Simulation summary

(10-10) surface of β-Si3N4 with NH2 and NH coverages of 4.5 and 4.5 nm⁻², Cl atom (bonded to Al; accepting an H bond from N; one of 3 alike) of intact adsorbed AlCl3, surface concentration Γ = 0.76 nm⁻² by PBEsol ΔSCF on r2SCAN+rVV10 geometries (remark: its lab check passed, but had no case like this) -> EB(Cl 2p3/2) (adsorbate-free surface E_vac = 0, calibrated to one experimental line) 202.50 eV
pristine (001) facet of m-HfO2, Cl atom (in Cl4Si2; bonded to Si; one of 4 alike) of reacted Si2Cl6 (split into Cl4Si2 (on O) and 2 × Cl (on Hf)), surface concentration Γ = 0.95 nm⁻² by HSE06 ΔSCF on r2SCAN+rVV10 geometries (remark: its lab check passed, but had no case like this; the surface is metastable, as it has a lower form; other products may be lower) -> EB(Cl 2p3/2) (adsorbate-free surface E_vac = 0, calibrated to one experimental line) 204.57 eV
AlN(0001) with 75% NH2 and 25% NH3 on the top-layer Al sites, Cl atom (in ClF, which has no bond to the surface; bonded to F; accepting 2 H bonds from N) of reacted ClF3 (split into ClF2 (with no bond to the surface) and F (on H)), surface concentration Γ = 1.00 nm⁻² by HSE06 ΔSCF on r2SCAN+rVV10 geometries (remark: its lab check passed, but had no case like this; the slab has an unscreened polarization field; the slab's own field lowers the top's lines by roughly 0.55 eV against the substrate's; other products may be lower; less sure, as electrons probably drifted into a level that the hole pulls down) -> EB(Cl 2p3/2) (adsorbate-free surface E_vac = 0, calibrated to one experimental line) 204.59 eV
hydroxylated (0001) surface of wurtzite ZnO with 5.6 bridging OH groups per nm², Cl atom (bonded to Hf, and to Zn of the surface; one of 3 alike) of intact adsorbed HfCl4, surface concentration Γ = 0.92 nm⁻² by r2SCAN ΔSCF on r2SCAN+rVV10 geometries (remark: its lab check passed, but had no case like this; the slab has an unscreened polarization field; the slab's own field lowers the top's lines by roughly 0.2 eV against the substrate's; a bond of the surface opens) -> EB(Cl 2p3/2) (adsorbate-free surface E_vac = 0, calibrated to one experimental line) 202.43 eV
hydroxylated α-Al2O3(0001), with 15.3 bridging OH per nm², Cl atom (in Cl2OV; bonded to V; accepting an H bond from O; Cl-V 2.29 Å) of the adsorbed product of the step O-H* + VOCl3 → O-VOCl2* + HCl, coverage 0.73 per nm² by HSE06 ΔSCF on r2SCAN+rVV10 geometries (remark: its lab check passed, but had no case like this; the product may have lower forms) -> EB(Cl 2p3/2) (adsorbate-free surface E_vac = 0, calibrated to one experimental line) 202.18 eV
α-cristobalite SiO2(101) with 2.4 OSiMe3 and 2.4 OH per nm², Cl atom (bonded to Sn; Cl-Sn 2.34 Å) of intact adsorbed SnCl4, coverage 0.61 per nm² by PBEsol ΔSCF on r2SCAN+rVV10 geometries (remark: its lab check passed, but had no case like this; one of several forms of this termination) -> EB(Cl 2p3/2) (adsorbate-free surface E_vac = 0, calibrated to one experimental line) 204.04 eV
bare Pt(111), Cl atom (bonded to 3 Pt of the surface) of adsorbed atomic Cl, coverage 0.94 per nm² by PBEsol ΔSCF on r2SCAN+rVV10 geometries -> Cl 2p3/2 core-level binding energy relative to EF (calibrated against one experimental peak) 198.63 eV
pristine aluminum (111) substrate, Cl atom (in Cl3Ti; bonded to Ti) of the adsorbed product of the step TiCl4 → TiCl3* + Cl*, surface concentration Γ = 0.91 nm⁻² by RPBE ΔSCF on r2SCAN+rVV10 geometries (remark: its lab check passed, but had no case like this; the product may have lower forms) -> Cl 2p3/2 core-level binding energy relative to EF (calibrated against one experimental peak) 198.39 eV
unpassivated germanium (100) in the p(2×2) tilted-dimer structure, Cl atom (bonded to Al, and to Ge of the surface) of intact adsorbed AlMe2Cl, surface concentration Γ = 0.78 nm⁻² by PBEsol ΔSCF on r2SCAN+rVV10 geometries (remark: its lab check passed, but had no case like this; at best metastable, as a reacted form is lower) -> EB(Cl 2p3/2) (adsorbate-free surface E_vac = 0, calibrated to one experimental line) 203.78 eV
bare GaN(10-10) surface, Cl atom (bonded to Si, and to Ga of the surface; Cl-Si 2.13 Å, Cl-surface Ga 2.53 Å; one of 2 alike) of intact adsorbed Si2Cl6, surface concentration Γ = 1.01 nm⁻² by r2SCAN ΔSCF on r2SCAN+rVV10 geometries (remark: its lab check passed, but had no case like this; partly dissociated, with a bond stretched by over 18%; at best metastable, as a reacted form is lower) -> EB(Cl 2p3/2) (adsorbate-free surface E_vac = 0, calibrated to one experimental line) 205.39 eV
hydroxylated anatase TiO2(001), with 4.7 terminal OH per nm², Cl atom (bonded to Si) of intact adsorbed SiHCl3, coverage 0.78 per nm² by HSE06 ΔSCF on r2SCAN+rVV10 geometries (remark: its lab check passed, but had no case like this; the real surface's full reconstruction is left out) -> EB(Cl 2p3/2) (adsorbate-free surface E_vac = 0, calibrated to one experimental line) 205.20 eV
pristine copper (111) substrate, Cl atom (bonded to P; one of 3 alike) of intact adsorbed POCl3, surface concentration Γ = 1.14 nm⁻² by PBEsol ΔSCF on r2SCAN+rVV10 geometries (remark: its lab check passed, but had no case like this; at best metastable, as a reacted form is lower) -> Cl 2p3/2 core-level binding energy relative to EF (calibrated against one experimental peak) 200.34 eV
Ir(111) surface with a 1/4 ML (2×2) oxygen overlayer in fcc hollow sites, Cl atom (bonded to Ir of the surface) of reacted NbCl5 (split into Cl4Nb (on Ir and O) and Cl (on Ir)), surface concentration Γ = 0.98 nm⁻² by RPBE ΔSCF on r2SCAN+rVV10 geometries (remark: its lab check passed, but had no case like this; other products may be lower) -> Cl 2p3/2 core-level binding energy relative to EF (calibrated against one experimental peak) 196.90 eV
bare NiSi(010), in the setting Pnma, whose b is the shortest axis, Cl atom (in Cl3Nb; bonded to Nb, and to Ni of the surface) of reacted NbCl5 (split into Cl3Nb (on Ni and Si), Cl (on Si) and Cl (on Ni and Si)), coverage 0.89 per nm² by PBEsol ΔSCF on r2SCAN+rVV10 geometries (remark: its lab check passed, but had no case like this; the thin slab distorts; the surface is metastable, as it has a lower form; other products may be lower) -> Cl 2p3/2 core-level binding energy relative to EF (calibrated against one experimental peak) 198.35 eV
(2×1)-reconstructed Si(100) surface with each dimer atom capped by one Cl, surface Cl atom (bonded to Si, and to Al of the adsorbate; 0.2 Å below the adsorbate-free surface's top heavy atom) beside reacted AlHMe2 (split into CH4AlCl (with Cl from the slab, on Cl) and CH3 (on Si)), surface concentration Γ = 0.85 nm⁻² by PBEsol ΔSCF on r2SCAN+rVV10 geometries (remark: its lab check passed, but had no case like this; other products may be lower) -> EB(Cl 2p3/2) (adsorbate-free surface E_vac = 0, calibrated to one experimental line) 205.04 eV
Si0.5Ge0.5(100)-(2×1) with the dangling bond of every dimer atom saturated by one Cl, surface Cl atom (bonded to Mg of the adsorbate; 0.5 Å above the adsorbate-free surface's top heavy atom) beside reacted MgCp2 (turned into C10H10ClMg (with Cl from the slab, on Cl and Si)), surface concentration Γ = 0.82 nm⁻² by r2SCAN ΔSCF on r2SCAN+rVV10 geometries (remark: its lab check passed, but had no case like this; one random arrangement of the alloy; other products may be lower) -> EB(Cl 2p3/2) (adsorbate-free surface E_vac = 0, calibrated to one experimental line) 203.14 eV
pristine hexagonal La2O3(0001), Cl atom (in Cl4Si2; bonded to Si, and to La of the surface; one of 2 alike) of reacted Si2Cl6 (split into Cl4Si2 (on La and O) and 2 × Cl (on La)), surface concentration Γ = 0.83 nm⁻² by HSE06 ΔSCF on r2SCAN+rVV10 geometries (remark: its lab check passed, but had no case like this; other products may be lower; a little less sure, as it converged slowly) -> EB(Cl 2p3/2) (adsorbate-free surface E_vac = 0, calibrated to one experimental line) 204.27 eV
p(2×1)-O/W(110) (0.5 ML, threefold hollow), Cl atom (in ClMoO2; bonded to Mo) of the adsorbed product of the step MoO2Cl2 → MoO2Cl* + Cl*, surface concentration Γ = 0.88 nm⁻² by r2SCAN ΔSCF on r2SCAN+rVV10 geometries (remark: its lab check passed, but had no case like this; the product may have lower forms) -> Cl 2p3/2 core-level binding energy relative to EF (calibrated against one experimental peak) 198.14 eV
distorted cubic TaN(100) without adsorbates, Cl atom (in ClMoO2; bonded to Mo) of the adsorbed product of the step MoO2Cl2 → MoO2Cl* + Cl*, surface concentration Γ = 0.65 nm⁻² by RPBE ΔSCF on r2SCAN+rVV10 geometries (remark: its lab check passed, but had no case like this; the thin slab distorts; the surface is metastable, as it has a lower form; the program warned about the relaxation's electronic state; the slab is probably too thin, so it may be 0.4 eV off; the product may have lower forms) -> Cl 2p3/2 core-level binding energy relative to EF (calibrated against one experimental peak) 198.23 eV
pristine (-111) facet of m-ZrO2, Cl atom (in Cl2P; bonded to P, and to Zr of the surface; one of 2 alike) of reacted PCl3 (split into Cl2P (on O and Zr) and Cl (on Zr)), surface concentration Γ = 0.75 nm⁻² by r2SCAN ΔSCF on r2SCAN+rVV10 geometries (remark: its lab check passed, but had no case like this; other products may be lower) -> EB(Cl 2p3/2) (adsorbate-free surface E_vac = 0, calibrated to one experimental line) 204.69 eV
pristine rhodium (111) substrate, Cl atom (in Cl3MoO; bonded to Mo, and to Rh of the surface; one of 2 alike) of the adsorbed product of the step MoOCl4 → MoOCl3* + Cl*, surface concentration Γ = 1.01 nm⁻² by r2SCAN ΔSCF on r2SCAN+rVV10 geometries (remark: its lab check passed, but had no case like this; the product may have lower forms) -> Cl 2p3/2 core-level binding energy relative to EF (calibrated against one experimental peak) 198.44 eV